Computed values

AgPt2Ca4 in R-3m by DFT-r2SCAN -> plasma frequency 3.44 eV, rms Fermi velocity 5.44 ×10⁵ m/s, resistivity times mean free path 23.3 ×10⁻¹⁶ Ω m², lowest plasma frequency 3.30 eV, highest plasma frequency 3.50 eV, resistivity times mean free path along best axis 22.3 ×10⁻¹⁶ Ω m²
VTi3N4 in Cmmm by DFT-r2SCAN -> plasma frequency 3.31 eV, rms Fermi velocity 3.52 ×10⁵ m/s, resistivity times mean free path 16.8 ×10⁻¹⁶ Ω m², lowest plasma frequency 3.20 eV, highest plasma frequency 3.46 eV, resistivity times mean free path along best axis 15.2 ×10⁻¹⁶ Ω m²
GaMnMo in I4mm by DFT-r2SCAN -> plasma frequency 3.01 eV, rms Fermi velocity 3.00 ×10⁵ m/s, resistivity times mean free path 17.5 ×10⁻¹⁶ Ω m², lowest plasma frequency 0.53 eV, highest plasma frequency 3.66 eV, resistivity times mean free path along best axis 11.8 ×10⁻¹⁶ Ω m²
Y2CaSi6 in P6/mmm by DFT-r2SCAN -> plasma frequency 5.95 eV, rms Fermi velocity 7.24 ×10⁵ m/s, resistivity times mean free path 10.5 ×10⁻¹⁶ Ω m², lowest plasma frequency 4.23 eV, highest plasma frequency 6.65 eV, resistivity times mean free path along best axis 8.59 ×10⁻¹⁶ Ω m²
Rh2BaSi in Pmmn by DFT-r2SCAN -> plasma frequency 3.23 eV, rms Fermi velocity 5.08 ×10⁵ m/s, resistivity times mean free path 24.9 ×10⁻¹⁶ Ω m², lowest plasma frequency 2.03 eV, highest plasma frequency 3.70 eV, resistivity times mean free path along best axis 18.7 ×10⁻¹⁶ Ω m²
Cu5Te6 in C2/m by DFT-r2SCAN -> plasma frequency 4.62 eV, rms Fermi velocity 5.79 ×10⁵ m/s, resistivity times mean free path 14.4 ×10⁻¹⁶ Ω m², lowest plasma frequency 4.25 eV, highest plasma frequency 5.13 eV, resistivity times mean free path along best axis 12.2 ×10⁻¹⁶ Ω m²
ZrNiRuGa in F-43m by DFT-r2SCAN -> plasma frequency 3.92 eV, rms Fermi velocity 3.84 ×10⁵ m/s, resistivity times mean free path 13.3 ×10⁻¹⁶ Ω m², spin polarisation of current 40 %
SnInCa in P21/c by DFT-r2SCAN -> plasma frequency 1.72 eV, rms Fermi velocity 4.23 ×10⁵ m/s, resistivity times mean free path 80.6 ×10⁻¹⁶ Ω m², lowest plasma frequency 1.13 eV, highest plasma frequency 2.02 eV, resistivity times mean free path along best axis 59.6 ×10⁻¹⁶ Ω m²
ZnPtSi in Pnma by DFT-r2SCAN -> plasma frequency 4.53 eV, rms Fermi velocity 7.47 ×10⁵ m/s, resistivity times mean free path 19.0 ×10⁻¹⁶ Ω m², lowest plasma frequency 4.02 eV, highest plasma frequency 5.06 eV, resistivity times mean free path along best axis 15.5 ×10⁻¹⁶ Ω m²
Rh3Al5 in Cmmm by DFT-r2SCAN -> plasma frequency 4.66 eV, rms Fermi velocity 5.76 ×10⁵ m/s, resistivity times mean free path 14.4 ×10⁻¹⁶ Ω m², lowest plasma frequency 3.95 eV, highest plasma frequency 5.38 eV, resistivity times mean free path along best axis 11.2 ×10⁻¹⁶ Ω m²
Mn3Zr2Ge in C2/m by DFT-r2SCAN -> plasma frequency 3.22 eV, rms Fermi velocity 2.95 ×10⁵ m/s, resistivity times mean free path 15.4 ×10⁻¹⁶ Ω m², lowest plasma frequency 2.99 eV, highest plasma frequency 3.61 eV, resistivity times mean free path along best axis 13.4 ×10⁻¹⁶ Ω m²
Au4Cs6H in P4/mnc by DFT-r2SCAN -> plasma frequency 1.21 eV, rms Fermi velocity 2.07 ×10⁵ m/s, resistivity times mean free path 73.5 ×10⁻¹⁶ Ω m², lowest plasma frequency 0.97 eV, highest plasma frequency 1.59 eV, resistivity times mean free path along best axis 44.4 ×10⁻¹⁶ Ω m²